BEEF-vdW on rev-vdW-DF2 geometries predicts that an ordered monolayer of the sulfonic acid C6H6O3S (R-SO3H → RSO3* + H*, R = phenyl, H* on a surface anion) on bare tetragonal SrTiO3(001), SrO-ended (3.3 molecules per nm², 1 per cell) (remark: not checked against measurements) has a reaction energy per molecule (from the uncoated surface and the gas, negative if favourable) of -3.03 eV.
HSE06 at r2SCAN's lattice gives C on O's site next to C on O's site in HfO2 [Pca21] (charge +4, at a 4-fold site of O, C1 symmetry, local vibrational mode: the 2nd highest of 4) (remark: its lab check passed, but had no case like this) a harmonic wavenumber of 1164 cm-1.
HSE06 on r2SCAN geometries predicts that a Zn atom (neighbours O at 1.90, 2.00 and 2.04 Å; H at 1.66 Å; nearest metal Ga at 2.80 Å; 1.66 Å from the defect) at an O vacancy with one H 3.5 Å away (charge -1; as H on metal; the missing O was bonded to 1 In and 3 Zn; the metals nearest to the vacant site are In at 1.6 Å, In at 1.8 Å, Zn at 2.0 Å, Zn at 3.6 Å and In at 3.9 Å) in non-crystalline InGaZnO₄ formed by cooling at 270 kelvin per picosecond (remark: such values missed their lab check; a learned potential made the glass; metals trap two of the electrons, and in HSE06 such forms are almost never as stable as charge +1; includes a lasting rearrangement of the glass) has a quadrupole coupling C_Q of ⁶⁷Zn of -22.1 MHz and a field-gradient asymmetry η of 0.43.
PBEsol ΔSCF on r2SCAN+rVV10 geometries gives an O atom (in C5MoO5; bonded to C, and to Ni of the surface; one of 2 alike) of reacted Mo(CO)6 (split into C5MoO5 (on Ni) and CO (on Ni)) on clean Ni(111) surface (coverage 1.20 per nm²) (remark: its lab check passed, but had no case like this; other products may be lower) a core-level O 1s binding energy (from the Fermi level, calibrated to one measured line) of 531.04 eV.
HSE06 on r2SCAN+rVV10 geometries gives the polar Pca2₁ phase of HfO₂ with 12.5 cat.% Pr and compensating vacancies on 3.12% of O sites (stress-free, one quasi-random Hf28Pr4O62 cell, lowest unconstrained path found for polarization reversal in 32 formula units) (remark: the polar phase is strongly distorted; 4f levels left out) a computed band gap (at the transition state) of 5.34 eV.
r2SCAN with semicore states predicts that an In atom (bonded to 6 O at 2.06 to 2.42 Å) in amorphous In-Ga oxide (In:Ga = 1:1) (defect-free, quenched sample 5) (remark: such values missed their lab check, which had only other elements; a learned potential made the glass) has a quadrupole coupling C_Q of ¹¹⁵In of -100 MHz.
r2SCAN+rVV10 gives the band of the Mo-N stretch of N bonded to Mo and Si (mixed with the Si-N stretch of N bonded to Mo and Si; twist of NH2 bonded to two Si; one mode per cell) at the reacting site before the step N-MoCl4* + NH3 → N-MoCl3(NH2)* + HCl (earlier: MoCl5 binds at N-H and loses Cl as HCl; one surface proton had also moved) on β-phase Si₃N₄ (0001) surface with areal densities of 6.0 NH₂/nm² and 6.0 NH/nm² (1.5 nm² cell) a mean length of the stretching bonds of 1.722 Å, a Cartesian force constant between the bond's two atoms (along the bond) of 40.8 eV/Å² and a share of the named motion in the band of 42 %.
a mean-field microkinetic model on optB88-vdW//rev-vdW-DF2 (worse than guessing on published processes) gives thermal atomic layer deposition of Ru on Ru(101̄1) using Ru(EtCp)2 and O₃ (doses: 10 Pa for 2 s then 100 Pa for 10 s, with 5 s purges) (remark: this model missed its lab check; the model has no sink for the precursor's carbon, so any that stays limits growth; no sign that the precursor is stable; saturation is unsure, as dense layers rebuild the surface) a highest temperature of the ALD window (scanned from 50 to 400 °C) of 400 °C.
PBE0-D3(BJ) on r2SCAN+rVV10 geometries predicts that one triplet O2 molecule in Ta₂O₅ with an amorphous structure (at one cell's lowest site, centred 2.25 Å from the nearest atom of the undisturbed glass, closest contact O to O 2.41 Å) (remark: not checked against measurements; a learned potential made the glass; the search can miss sites where the gas takes an electron or reacts) has a solution energy (from the free gas, negative if bound) of 0.56 eV.
r2SCAN+rVV10 gives the reaction Zr(C2H5)3* + F* + C2H6(g) → Zr(C2H5)4* + HF(g) at a top Zr atom (originally bonded to 6 F) on β-phase ZrF₄(1̄11) (1.80 nm² cell) (remark: not checked against measurements) a reaction energy of the ligand's uptake of 2.79 eV.
r2SCAN+rVV10 gives one Ar atom in TiSi₂O₆ with an amorphous structure (at one cell's bottleneck, in a ring of 3 Ti, 4 Si and 7 O atoms, centred 2.19 Å from the nearest atom of the undisturbed glass, closest contact Ar to O 2.59 Å, at the transition state) (remark: a learned potential made the glass) a harmonic wavenumber of the guest with the glass held still (highest mode) of 260 cm-1 and a harmonic wavenumber of the guest with the glass held still (2nd highest mode) of 190 cm-1.
GGA-PBEsol gives SiC [P6₃mc, hexagonal] (6H polytype, in shear on (0001) along [2-1-10], other stresses relaxed) (remark: not checked against measurements) an engineering shear strain at the peak stress of 28 %.
HSE06-D3//r2SCAN+rVV10 gives SiMe4 adsorbed on fluorinated bixbyite Y2O3(111), with 3.1 bridging F per nm² (coverage 0.52 per nm², intact) (remark: not checked against measurements) an adsorption energy (negative if bound) of -0.91 eV.
r²SCAN gives Se on Si's site next to Zn on Si's site in diamond cubic Si [Fd-3m] (in its lowest form at each charge) a lowest principal value of the elastic dipole (positive if it expands the crystal) (charge +1, Fermi level at the valence band top) of -0.6 eV, a middle principal value of the elastic dipole (positive if it expands the crystal) (charge +1, Fermi level at the valence band top) of 6.0 eV and a highest principal value of the elastic dipole (positive if it expands the crystal) (charge +1, Fermi level at the valence band top) of 6.5 eV.
r2SCAN+rVV10//rev-vdW-DF2 predicts that Rh(hfac)(CO)2 adsorbed on Rh(211) precovered with 5.6 CH3 per nm² (1.78 nm² cell, hfac: hexafluoroacetylacetonate) (remark: the same calculation in rev-vdW-DF2 missed its lab check on clean surfaces; the slab's lower magnetic state isn't used) has an adsorption energy (negative if bound) of -2.66 eV and a change in adsorption energy from the clean surface (positive if weaker) of 2.01 eV.
r2SCAN+rVV10 gives a Si3≡Si• dangling bond near the HfO₂/Si(001) interface (0.7 Å into the Si from interface 2, the lower (001) face of Si against HfO2, total charge 0, reaction: Si• + HF → Si-F + H) (remark: one path at one site in one model; the released atom ends up bonded, not free; more than one step, with one saddle converged; the reactants have a lower arrangement; a carrier stays in the bands, so the reacting atoms have another charge; not checked against measurements) a forward barrier of 0.15 eV.